Calculated properties

With r2SCAN, we obtain for LiAgF4 (Pbam, orthorhombic) a formation energy per atom of -1.85 eV atom⁻¹.
With r2SCAN+rVV10, we obtain for Y8C3I9 (C2/m) a formation energy per atom of -1.28 eV atom⁻¹.
As measured, V2O5 (Pmmn) has a formation enthalpy of -370.6 kcal/mol (298.15 K). Calculations on zeta-V2O5 (C2/m) with r2SCAN yield a formation energy per atom of -2.44 eV atom⁻¹.
Measurements on TeO2 (P41212) find a formation enthalpy of -77.69 kcal/mol (298 K). With HSE06, we obtain for α-TeO2 (P41212) a formation energy per atom of -0.93 eV atom⁻¹.